{"formula": "SnTe4Ti", "sg": "P3m1", "case": "+1.5% biaxial strain in the (0001) plane", "xc": "rVV10", "minimum optical phonon frequency ω_min at the Γ point (imaginary modes negative) [cm-1]": 15.29}